formula  space group  case  functional  result
2H-AlN  -  carbon-on-nitrogen substitution complexed with a germanium-on-aluminum substitution, charge +1, spin 1/2, about Cs symmetry, nucleus: Al with 4 N at 1.88 to 1.93 Å, 4.81 Å from the atom with the most spin  HSE06  quadrupole coupling eQVzz/h of ²⁷Al 4.69 MHz; field-gradient asymmetry η 0.04; net spin on the atom (in its Voronoi cell) 0.005 electrons; net p spin on the atom (in its PAW sphere) 0.003 electrons; net d spin on the atom (in its PAW sphere) 0.001 electrons
alpha-Al2O3  R-3c, rhombohedral  zirconium-on-aluminum substitution complexed with a zirconium-on-aluminum substitution, charge -1, spin 1/2, about Ci symmetry, nucleus: Al with 6 O at 1.74 to 2.05 Å, 3.33 Å from the atom with the most spin, mean of 2 alike  r2SCAN on HSE06 geometries  quadrupole coupling eQVzz/h of ²⁷Al -9.89 MHz; net spin on the atom (in its Voronoi cell) 0.003 electrons